PBEsol + Kubo-Greenwood predicts that randomly placed interstitial O atoms in Co2Si (space group Pnma) (3.1 per 100 lattice sites, begun with parallel moments, atoms at rest, averaged over directions) (remark: not checked against measurements; may be somewhat high, as the method gives the perfect crystal a resistivity too; unreliable and perhaps mostly an artifact, as the method gives even the perfect crystal a sizable resistivity; the host has few or slow carriers, so it may be off severalfold; any ferromagnetism of this host is weak, and may not be real) has a spin-up residual resistivity (spin parallel to the initial moments) of 200 μΩ·cm and a spin-down residual resistivity (spin antiparallel to the initial moments) of 350 μΩ·cm. PBEsol + Kubo-Greenwood predicts that amorphous-phase V3Si (liquid-quenched, ferromagnetic initialisation, clamped nuclei) (remark: this method missed its lab check on glasses; a learned potential made the glass) has a residual resistivity of the spin channel parallel to the starting moments of 310 μΩ·cm and a residual resistivity of the spin channel antiparallel to the starting moments of 310 μΩ·cm. LDA + Kubo-Greenwood on PBEsol geometries predicts that antisite disorder in Ni3Si (space group Pm-3m) (long-range order parameter 0.74, where 1 is ordered and 0 random, begun with parallel moments, atoms at rest, averaged over directions) (remark: not checked against measurements; unreliable and perhaps mostly an artifact, as the method gives even the perfect crystal a sizable resistivity; the host has few or slow carriers, so it may be off severalfold) has a spin-up residual resistivity (spin parallel to the initial moments) of 250 μΩ·cm and a spin-down residual resistivity (spin antiparallel to the initial moments) of 250 μΩ·cm. PBEsol + Kubo-Greenwood gives vacancies created by randomly removing Al atoms in cubic Ni3Al (space group Pm-3m, #221) (defect concentration 48% on the Al sublattice, 12.0 per 100 sites overall, FM starting configuration, frozen lattice, orientationally averaged) (remark: any ferromagnetism of this host is weak, and may not be real; the lattice partly rebuilt itself on relaxing; a cell changed shape, which a film might not allow) a spin-up residual resistivity (spin parallel to the initial moments) of 75 μΩ·cm and a spin-down residual resistivity (spin antiparallel to the initial moments) of 130 μΩ·cm.